- Nb8Ni3Ru (C2/m): HSE06 D(E) averaged from about 0.4 eV below to about 0.4 eV above EF 0.728 states/eV per atom
- K2BaSrI6 (R3), -1% biaxial strain in the (0001) plane: PBEsol (remark: without LO-TO splitting) highest phonon wavenumber at q = 0 (without LO–TO splitting) 122 cm-1
- monoclinic ordered Sc0.4In0.2Al0.4N (No. 12): HSE06 conduction-band effective mass 0.53 m_0
- triclinic KScTeSe (No. 1): r2SCAN mass per unit volume 4.108 g/cm3, average nearest-neighbor distance 2.918 angstrom, lattice parameter along the a axis 7.189 angstrom, b-axis length 7.193 angstrom, cell parameter along the c axis 8.231 angstrom, mean nearest-neighbour (NN) distance of selenium for a coordination number of 3 2.756 angstrom